With rVV10, we obtain for Sb incorporated on the Se sublattice (Sb$_{\mathrm{Se}}$) (site 4 of 7) in Ga$_5$Al$_3$TeSe$_7$ (#156) (3.57% Sb) (remark: doubtful: the moment doesn't fit the electron count, so bands are partly filled on this k-mesh) a net spin moment of the cell of 0.623 μB and a largest spin moment on one atom of 0.057 μB. Calculations on N substituting for O (site 3 of 4) in Li2CrO4 (R-3) (1 in 24) with DFT (PBEsol) yield a net spin moment of the cell of 1 μB and a largest spin moment on one atom of 0.495 μB.